DFT results

neutral loss of C2H4 on electron ionization of gaseous TiF4(C2H4) (products: TiF4⁺ + C2H4 + 2 e⁻) was studied in PBE0-D3(BJ)//ωB97X-D3(BJ) (remark: not checked against measurements), where its thermochemical onset at 0 K equals 14.45 eV.
Within ωB97M-V//ωB97X-D3(BJ), the gas-phase dissociative electron attachment e⁻ + BMe2(OAc) → BMe(OAc)⁻ + CH3 (remark: not checked against measurements) is found to have a thermochemical onset at 0 K of 2.84 eV.
the gas-phase ion-pair formation e⁻ + FeCpH(CO)2 → FeCp(CO)2⁺ + H⁻ + e⁻ was studied in PBE0-D3(BJ)//ωB97X-D3(BJ) (remark: not checked against measurements; the double hybrid and the other functionals disagree), where its thermochemical onset at 0 K equals 8.89 eV.
Within CCSD(T)//ωB97X-D3(BJ), the gas-phase dissociative electron attachment e⁻ + WOS → WS + O⁻ (remark: not checked against measurements; some of this molecule's thresholds have a large triples correction; a ground state's spin is unsure) is found to have a thermochemical onset at 0 K of 5.56 eV.
the gas-phase dissociative ionization e⁻ + CoCp(CO)(PH3) → CoCp(PH3)⁺ + CO + 2 e⁻ was studied in r2SCAN-D4//ωB97X-D3(BJ) (remark: not checked against measurements; the double hybrid and the other functionals disagree), where its thermochemical onset at 0 K equals 8.50 eV.
Within r2SCAN-D4//ωB97X-D3(BJ), the Cl-loss channel forming GeHF2⁻ in DEA to gaseous GeHF2Cl (remark: not checked against measurements) is found to have a thermochemical onset at 0 K of 1.55 eV.
the gas-phase dissociative ionization e⁻ + ZnEt2(SMe2) → ZnEt2⁺ + Me2S + 2 e⁻ was studied in r2SCAN-D4//ωB97X-D3(BJ) (remark: not checked against measurements), where its thermochemical onset at 0 K equals 8.13 eV.
Within ωB97M-V//ωB97X-D3(BJ), the gas-phase dissociative ionization e⁻ + InMe2(NEt2) → InMe(NEt2)⁺ + CH3 + 2 e⁻ (remark: not checked against measurements) is found to have a thermochemical onset at 0 K of 8.42 eV.
the gas-phase dissociative electron attachment e⁻ + Hf(OtBu)4 → Hf(OtBu)3 + OtBu⁻ was studied in PBE0-D3(BJ)//ωB97X-D3(BJ) (remark: not checked against measurements), where its thermochemical onset at 0 K equals 3.41 eV.
the electron-induced cleavage of a free GeF2(OH)2 molecule into neutral GeF2(OH), the OH⁺ fragment ion and 2 outgoing electrons was studied in PBE0-D3(BJ)//ωB97X-D3(BJ) (remark: not checked against measurements), where its thermochemical onset at 0 K equals 17.22 eV.
electron-impact ion-pair formation from gas-phase CoFCl giving CoCl⁺ and F⁻ was studied in r2SCAN-D4//ωB97X-D3(BJ) (remark: not checked against measurements), where its thermochemical onset at 0 K equals 10.48 eV.
Within B2GP-PLYP-D3(BJ)//ωB97X-D3(BJ), the gas-phase dissociative ionization e⁻ + 4-NCC6H4NH2 → C7H5N2 (SMILES N#Cc1ccc([NH])cc1) + H⁺ + 2 e⁻ (parent molecule: 4-aminobenzonitrile) (remark: this method's mean absolute error is over its lab check's limit; spin-contaminated) is found to have a thermochemical onset at 0 K of 17.70 eV.
Within B2GP-PLYP-D3(BJ)//ωB97X-D3(BJ), dissociative electron capture by gaseous MoCl2 to give MoCl + Cl⁻ (remark: not checked against measurements) is found to have a thermochemical onset at 0 K of 0.44 eV.
the gas-phase dissociative ionization e⁻ + PH2(vinyl) → PH2 + C2H3⁺ + 2 e⁻ was studied in r2SCAN-D4//ωB97X-D3(BJ) (remark: not checked against measurements), where its thermochemical onset at 0 K equals 11.91 eV.
the gas-phase ion-pair formation e⁻ + Ta(NtBu)H2 → TaH2⁻ + NtBu⁺ (rearranged) + e⁻ was studied in r2SCAN-D4//ωB97X-D3(BJ) (remark: not checked against measurements; a ground state's spin is unsure), where its thermochemical onset at 0 K equals 11.41 eV.
the gas-phase dissociative ionization e⁻ + NiF(dmamp) → Ni(dmamp) + F⁺ + 2 e⁻ (dmamp: 1-dimethylamino-2-methyl-2-propoxo) was studied in r2SCAN-D4//ωB97X-D3(BJ) (remark: not checked against measurements), where its thermochemical onset at 0 K equals 23.04 eV.
Within ωB97M-V//ωB97X-D3(BJ), the gas-phase dissociative electron attachment e⁻ + InCl3(NCMe) → InCl2(NCMe)⁻ (as loosely held pieces) + Cl (NCMe: acetonitrile) (remark: not checked against measurements) is found to have a thermochemical onset at 0 K of 0.78 eV.
neutral loss of AsH3 on electron ionization of gaseous WOF4(AsH3) (products: WOF4⁺ + AsH3 + 2 e⁻) was studied in r2SCAN-D4//ωB97X-D3(BJ) (remark: not checked against measurements), where its thermochemical onset at 0 K equals 12.87 eV.
the gas-phase dissociative electron attachment e⁻ + BH2Me → BH2 + CH3⁻ was studied in ωB97M-V//ωB97X-D3(BJ) (remark: not checked against measurements), where its thermochemical onset at 0 K equals 4.52 eV.
Within CCSD(T)//ωB97X-D3(BJ), the ionizing collision of an electron with a free CF2I2 molecule producing CF2I + I⁺ + 2e is found to have a thermochemical onset at 0 K of 12.24 eV.
dissociative electron capture by gaseous NbF2Cl2 to give NbF2Cl + Cl⁻ was studied in ωB97M-V//ωB97X-D3(BJ) (remark: not checked against measurements), where its thermochemical onset at 0 K equals 0.47 eV.
Within B2GP-PLYP-D3(BJ)//ωB97X-D3(BJ), electron-attachment-induced ligand dissociation of gaseous NiCl2(py) into NiCl2⁻ and py (py: pyridine) (remark: not checked against measurements) is found to have a thermochemical onset at 0 K of -1.93 eV.
Within PBE0-D3(BJ)//ωB97X-D3(BJ), the gas-phase ion-pair formation e⁻ + InH2(NHtBu) → InH(NHtBu)⁺ + H⁻ + e⁻ (remark: not checked against measurements) is found to have a thermochemical onset at 0 K of 8.52 eV.
the gas-phase dissociative ionization e⁻ + Ir(hfac)(CO)2 → Ir(hfac)(CO)⁺ + CO + 2 e⁻ (hfac: hexafluoroacetylacetonato) was studied in r2SCAN-D4//ωB97X-D3(BJ) (remark: not checked against measurements), where its thermochemical onset at 0 K equals 11.63 eV.